Simulation summary

With r2SCAN+rVV10, we obtain for the reaction Si-O + H2S → Si-SH + H-O of one molecule with one Si-O bond in amorphous silicon oxycarbide with 9% C and no H (modelled as Si42C10O64) (at one 1.66 Å bond picked as typical, with the attacked Si bonded to 3 O and 1 C, and the leaving O to 2 Si at an angle of 129° to the bond) (remark: the glass is a bond-switching model; other bonds change too) a ZPE-corrected minus uncorrected reaction energy (both measured from the free gas and the empty glass) of 0.17 eV. With r2SCAN+rVV10, we obtain for the etch step *ReCl2 + *Cl → ReCl3(g) (the Re is an adatom, and takes Cl from the terrace) on Re(0001) with 3.8 Cl per nm² on its terrace (1.05 nm² cell) (remark: the open-shell product is less sure) a ZPE correction to the reaction energy toward the non-interacting products of -0.04 eV. With r2SCAN+rVV10, we obtain for the etch step (*Ge)GeF3 + *Ge-F → *Ge + *Ge + GeF4(g) (GeF4 leaving, with a neighbour's F; once the site has reacted with 2 F2) on Ge(110), with one F on each top Ge atom (1.36 nm² cell) (remark: may include the relief of strain in an etched pit; other bonds change too) a zero point correction to the reaction energy (separated products) of -0.06 eV. With r2SCAN+rVV10, we obtain for the etch step (*Ge)(*Si)(*SiF)GeF + F2(g) → (*Si)(*SiF)GeF2 + *GeF (F2 breaking the Ge-Ge back bond) on (2×1)-reconstructed Si0.5Ge0.5(100) surface with each dimer atom terminated by one fluorine atom (reacting Ge with initial Ge–F 1.75 Å, Ge–Si 2.40 and 2.47 Å and Ge–Ge 2.43 Å, 2.43 Å bond cleaved, 1.22 nm² supercell) (remark: one random arrangement of the alloy) a zero-point energy correction to the reaction energy relative to the separated reactants of 0.05 eV. Calculations on the reaction Si2H6(g) → SiH3* + SiH3* (dissociative adsorption) at the two atoms of one dimer (bare As and bare As) on bare AlAs(001)-c(4×4)β (middle dimer of its block, 1.28 nm² cell) with r2SCAN+rVV10 (remark: other bonds change too) yield a ZPE correction to the reaction energy, separated reactants to product of 0.02 eV. Calculations on the reaction Al-N + HCl → Al-Cl + H-N of one molecule with one Al-N bond in Al3O3N in non-crystalline form (Al–N 1.84 Å, one bond taken as typical, target Al linked to 1 O and 3 N, outgoing N linked to 4 Al at 102°/107°/118° to the bond) with r2SCAN+rVV10 (remark: a learned potential made the glass; other bonds change too; the molecule falls apart with no barrier; the attacked bond doesn't fully break; includes a lasting rearrangement of the glass) yield a ZPE-corrected minus uncorrected reaction energy (both measured from the free gas and the empty glass) of 0.19 eV. Calculations on the etch step *InCl2 + HCl(g) → *InCl2-Cl + H (on 1 O) (HCl splitting its H-Cl bond; once the site has reacted with 2 HCl) on adsorbate-free bixbyite In2O3(111) (in-plane cell area of 1.78 nm²) with r2SCAN+rVV10 (remark: other bonds change too; the product isn't quite the equation's; the reference surface relaxed to a lower form) yield a zero-point energy correction to the reaction energy relative to the separated reactants of 0.16 eV. With r2SCAN+rVV10, we obtain for the reaction PHC(CH3)3* → PH2* + CH2C(CH3)2(g) (β-hydride elimination; the group's β H atom goes to the P atom that bore the alkyl) at the two atoms of one dimer (Si-PHC(CH3)3 and Si-H) on otherwise H-passivated Si(001)-2×1 surface (surface supercell of 2.36 nm²) a difference in zero-point energy between the separated products and the reactant state (products minus reactant) of -0.18 eV. With r2SCAN+rVV10, we obtain for the reaction La-O + HBr → La-Br + H-O of one molecule with one La-O bond in amorphous La2O3 (at one 2.41 Å bond picked as typical, with the attacked La bonded to 6 O, and the leaving O to 4 La at angles of 95°, 98° and 110° to the bond) (remark: a learned potential made the glass; other bonds change too; the molecule falls apart with no barrier; the attacked bond doesn't fully break) a ZPE-corrected minus uncorrected reaction energy (both measured from the free gas and the empty glass) of 0.17 eV. With r2SCAN+rVV10, we obtain for the reaction Si-O + HBr → Si-Br + H-O of one molecule with one Si-O bond in MgSiO3 in non-crystalline form (for cleavage of one typical Si–O bond of length 1.73 Å, Si center bound to 4 O, departing O bound to 2 Si and 1 Mg, angles at O of 120° and 132° to the bond) (remark: a learned potential made the glass; other bonds change too; the molecule falls apart with no barrier) a ZPE-corrected minus uncorrected reaction energy (both measured from the free gas and the empty glass) of 0.16 eV. With r2SCAN+rVV10, we obtain for the etch step *W + *OH + HBr(g) → *W-Br + H2O(g) (HBr turning OH into H2O; once the site has reacted with 1 HBr) on W(110), with half a layer of O in threefold hollows (2×1) (1.13 nm² cell) (remark: other bonds change too) a ZPE correction to the reaction energy (separated reactants → separated products) of 0.06 eV. Calculations on the reaction PH2* + H* → PH* + H2(g) (elimination from an adsorbed fragment; the group's H leaves with the other site's H, and its P atom bonds to that site) at two bonded surface atoms (In-PH2 and As-H) on otherwise clean InAs(110) (1.57 nm² cell) with r2SCAN+rVV10 (remark: the surface rearranged as it relaxed) yield a difference in zero-point energy between the separated products and the reactant state (products minus reactant) of -0.13 eV. Calculations on the reaction Y-O + HCl → Y-Cl + H-O of one molecule with one Y-O bond in Y2O3 in non-crystalline form (reacting bond 2.27 Å, picked for a low product, attacked Y CN(O) = 7, leaving O CN(Y) = 4, angles to the bond 93°/123°/133°) with r2SCAN+rVV10 (remark: a learned potential made the glass; other bonds change too; the molecule falls apart with no barrier; the attacked bond doesn't fully break; includes a lasting rearrangement of the glass; includes a settling of the glass itself) yield a ZPE-corrected minus uncorrected reaction energy (both measured from the free gas and the empty glass) of 0.17 eV. With r2SCAN+rVV10, we obtain for the reaction Ti-O + HCl → Ti-Cl + H-O of one molecule with one Ti-O bond in amorphous SrTiO3 (at one 1.8 Å bond picked for a low transition state, with the attacked Ti bonded to 5 O, and the leaving O to 2 Ti and 1 Sr at angles of 95° and 143° to the bond) (remark: a learned potential made the glass; other bonds change too; the molecule falls apart with no barrier; the attacked bond doesn't fully break) a ZPE-corrected minus uncorrected reaction energy (both measured from the free gas and the empty glass) of 0.16 eV. With r2SCAN+rVV10, we obtain for the reaction WCl4* → WCl3* + Cl* (further dissociation; following WCl5 → WCl4* + Cl*; the grafted W is bonded to four Ir of the surface) on clean iridium (111) surface (surface supercell of 1.02 nm²) a ΔZPE of reaction of 0.00 eV. Calculations on the reaction SiH4(g) → SiH3* + H* (dissociative adsorption; SiH3 goes to the In atom and H to the N atom) at two top atoms that face each other across a trough (bare In and bare N) on clean InN(10-10) surface (surface supercell of 1.61 nm²) with r2SCAN+rVV10 (remark: other bonds change too; the product isn't quite the equation's) yield a ZPE correction to the reaction energy, separated reactants → product of 0.07 eV. With r2SCAN+rVV10, we obtain for the etch step COF2(g) → COF (on 1 P) + F (on 1 In) (COF2 breaking its C-F bond) on clean InP(110) (cell area 1.47 nm²) a ZPE correction to the reaction energy (separated reactants → product) of -0.02 eV. Calculations on the reaction La-O + CH3OH → La-OCH3 + H-O of one molecule with one La-O bond in LaAlO3 in non-crystalline form (single representative site, r(La–O) = 2.33 Å, 7 O on the attacked La, 1 Al + 2 La on the leaving O, angles to the bond 98°/131°) with r2SCAN+rVV10 (remark: a learned potential made the glass; other bonds change too; the attacked bond doesn't fully break; includes a lasting rearrangement of the glass) yield a ZPE-corrected minus uncorrected reaction energy (both measured from the free gas and the empty glass) of 0.10 eV. With r2SCAN+rVV10, we obtain for the reaction Si-O + HBr → Si-Br + H-O of one molecule with one Si-O bond in a-SiO2 (normal density, bond-switching model) (attack on the Si of an SiO4 unit at one 1.62 Å bond chosen for a low saddle point, leaving O shared by 2 Si with a bridging angle of 122°) (remark: the glass is a bond-switching model; the attacked bond doesn't fully break) a ZPE-corrected minus uncorrected reaction energy (both measured from the free gas and the empty glass) of 0.15 eV. Calculations on the etch step ClF3(g) → ClF2 (on 2 N) + F (on 1 Si), with the surface's N-Si and N-Si parted (ClF3 breaking its Cl-F bond) on β-Si3N4(10-10) (clean surface) (in-plane cell area of 1.32 nm²) with r2SCAN+rVV10 yield a zero-point energy correction to the reaction energy relative to the separated reactants of 0.04 eV. With r2SCAN+rVV10, we obtain for the reaction O-H* + VOCl3 → O-VOCl2* + HCl (first ligand exchange) on α-phase Al2O3(0001) surface after hydroxylation, with an areal density of bridging OH of 15.3 nm⁻² (surface supercell of 1.37 nm²) a ZPE correction to the reaction energy, separated reactants → separated products of -0.14 eV. With r2SCAN+rVV10, we obtain for the ligand transfer F* + Hhfac → hfac* + HF, which hands hfac to the added Ga atom (originally bonded to 6 F) on GaF3(01-12) with one added GaF3 unit (2.01 nm² cell) (remark: a surface atom is also pulled from its site) a ZPE correction to the reaction energy (separated reactants → separated products) of -0.12 eV. With r2SCAN+rVV10, we obtain for the etch step (*P)2(*PH)GaF → the surface without it + GaF(g) (GaF leaving; once the site has reacted with 1 HF) on bare GaP(110) (1.25 nm² cell) a ZPE correction to the reaction energy toward the non-interacting products of -0.08 eV. Calculations on the reaction Ta-N + CH3OH → Ta-OCH3 + H-N of one molecule with one Ta-N bond in Ta3N5 in non-crystalline form (at one representative 2.2 Å Ta–N bond, attacked Ta coordinated by 6 N, leaving N by 4 Ta at 97°, 112° and 122° to that bond) with r2SCAN+rVV10 (remark: a learned potential made the glass; other bonds change too; the molecule splits at another bond first) yield a ZPE-corrected minus uncorrected reaction energy (both measured from the free gas and the empty glass) of 0.14 eV.